Calculated properties

| Formula | System | Functional | Remark | Ga 1s binding energy shift in the initial-state approximation, relative to the Ga mean in the pristine film [eV] | Ga 1s binding energy shift in the initial-state approximation, relative to the same atom without the defect [eV] |
|---|---|---|---|---|---|
| melt-quenched amorphous InGaZnO₄ (quench rate 270 K/ps) | Ga atom (bonded to 4 O; 3.62 Å from the defect) at an O vacancy (charge +2; the missing O was bonded to 3 In; nearest metals In at 2.3 Å, In at 2.5 Å, In at 2.7 Å, In at 3.2 Å and Ga at 3.5 Å) | r²SCAN | not checked against measurements; a learned potential made the glass; without the cell's charged background, about 0.2 eV higher per unit of positive charge; with the core hole its sign may differ | -0.02 | -0.05 |
| amorphous In-Ga-Zn oxide (In:Ga:Zn = 3:2:1) | Ga atom (bonded to 5 O; 3.82 Å from the defect) at an O vacancy (charge +2; the missing O was bonded to 4 In; nearest metals In at 2.4 Å, In at 2.6 Å, In at 2.6 Å, In at 2.7 Å and Ga at 3.8 Å) | r²SCAN | not checked against measurements; a learned potential made the glass; without the cell's charged background, about 0.2 eV higher per unit of positive charge; with the core hole its sign may differ | -0.13 | 0.06 |
| a-Ga₂O₃ | Ga atom (bonded to 4 O; 3.45 Å from the defect) at an O vacancy holding one H (charge +1; as H on metal; the missing O was bonded to 3 Ga; nearest metals Ga at 1.8 Å, Ga at 1.8 Å, Ga at 2.6 Å, Ga at 3.1 Å and Ga at 3.4 Å) | r²SCAN | not checked against measurements; a learned potential made the glass; without the cell's charged background, about 0.2 eV higher per unit of positive charge; with the core hole its sign may differ | 0.40 | 0.09 |
| amorphous In-Ga oxide (In:Ga = 1:1) | Ga atom (bonded to 4 O; 3.32 Å from the defect) at interstitial H (charge -1; as H on metal; nearest metals Ga at 1.7 Å, In at 2.0 Å, Ga at 3.3 Å, In at 3.3 Å and In at 3.4 Å) | r²SCAN | not checked against measurements; a learned potential made the glass; usually not the lowest form at this charge; without the cell's charged background, about 0.2 eV higher per unit of positive charge; with the core hole its sign may differ | -0.31 | -0.13 |